Simulation summary

- fergusonite LaNbO4 (space group C2/c): DFT (r2SCAN) net magnetic moment 0.00 μB/atom
- Mg₅Pd (space group P6̄2m): DFT (r2SCAN) volume 19.4 Å³/atom
- Ba₃(PSe₄)(PO₄) (space group P1̄), (010)-oriented surface: DFT (r2SCAN) surface energy 0.33 J/m2
- Ti₄PdZn (space group P4/mmm): DFT (r2SCAN) shear modulus 58.9 GPa, Young's modulus 154 GPa
- Ag₂GaBS₄ (space group I4̄): AFQMC on the volume (with the RPA's size correction) bulk modulus by AFQMC 82.6 GPa, volume by AFQMC 18.64 Å³ per atom, correction by AFQMC to the volume -0.7 %
- Mn₄Fe₂Ga₃ (space group C2/m), double counting: fixed, bands: pbesol, kelvin: 600: PBEsol+DMFT at 600 K with a fixed double counting, paramagnetic paramagnet's gap by DMFT 0.0 eV, paramagnet's largest lasting local moment along one axis by DMFT 3.09 μB, largest instantaneous local moment along one axis by DMFT 3.33 μB
- columbite-type ZnV₂O₆: PBEsol+DMFT at 600 K magnetic ions' share of the states at the poorer edge of the gap by DMFT, taken as 0 if there is no gap or a wide band sets it 0.00 %
- Co3PdTe8 (space group C2/m): r2SCAN+rVV10 volume 23.1 Å³/atom
- LaGaTe2 (space group P21/m): AMSET (on r2SCAN's bands) mobility of electrons in the cell 58.0 cm²/(V s), mobility of holes in the cell 94.1 cm²/(V s)
- RbHCl₂ (space group I4/mcm), (100)-oriented surface: DFT (r2SCAN) surface energy 0.15 J/m2
- AgCd₂GaSe₄ (space group I4̄2m): AFQMC on cohesion (with the RPA's size correction) cohesive energy by AFQMC 2.96 eV per atom, share of the cohesive energy that comes from correlation 43 %
- Sr₃Ni₃Ga₄ (space group R3m): r2SCAN+DMFT at 600 K with a fixed double counting, paramagnetic paramagnet's gap by DMFT 0.0 eV, mass enhancement by DMFT 1.12
- CoGa2O4 (space group Fd-3m): r2SCAN+U density 5.98 g/cm³, energy above competing phases -50 meV/atom
- MnNi₆As (space group Fm3̄m): r2SCAN with spin-orbit coupling in second variation orbital moment of the most magnetic atom in r2SCAN 0.012 μB
- Ti₈Sb (space group I4/mmm): DFT (r2SCAN) calculated band gap 0.00 eV
- Mn4As3 (space group C2/m): DFT (r2SCAN) (remark: the magnetic order is undecided) largest atomic moment 4.00 μB, magnetisation 0.41 T, size of the spin polarisation at Fermi level 26 %, lead of parallel spins over the best other order -79 meV per magnetic atom